{"compound": "Ca3Ag7Zn2", "space_group": "C2/m", "system": "neutral Zn vacancy defect (VZn), 36-atom cell, from the pure elements", "method": "PBEsol", "remark": "doubtful", "E_f [eV]": 0.79}